At the PBE0-D3(BJ)//ωB97X-D3(BJ) level, the gas-phase ion-pair formation e⁻ + PtCl2(PMe3) → PtCl2⁻ + PMe3⁺ + e⁻ (remark: not checked against measurements) shows a thermodynamic energy threshold E_thr at 0 K of 7.25 eV.
According to B2GP-PLYP-D3(BJ)//ωB97X-D3(BJ), the gas-phase ion-pair formation e⁻ + CoFCl(tmeda) → CoF(tmeda)⁺ + Cl⁻ + e⁻ (tmeda: tetramethylethylenediamine) (remark: not checked against measurements) has a thermodynamic energy threshold E_thr at 0 K of 6.22 eV.
According to ωB97M-V//ωB97X-D3(BJ), the gas-phase dissociative ionization e⁻ + Hf(NMe2)3(OAc) → Hf(NMe2)3⁺ + OAc + 2 e⁻ (remark: not checked against measurements) has a thermodynamic energy threshold E_thr at 0 K of 11.26 eV.
At the r2SCAN-D4//ωB97X-D3(BJ) level, the gas-phase dissociative ionization e⁻ + TeMe(NEt2) → TeMe⁺ + NEt2 + 2 e⁻ (remark: not checked against measurements) shows a thermodynamic energy threshold E_thr at 0 K of 9.74 eV.